First-principles data

r2SCAN+rVV10 gives a surface C atom (bonded to 3 C, and to O of the adsorbate; 0.1 Å above the adsorbate-free surface's top heavy atom) beside reacted EtOH (split into C2H5O (on C) and H (on C)) on bare diamond(100), with symmetric dimers (2×1) (coverage 0.99 per nm²) (remark: other products may be lower) a minimum C–C bond length of 1.53 angstrom, a maximum C–C bond length of 1.63 angstrom and a surface–adsorbate C–O bond length of 1.39 angstrom.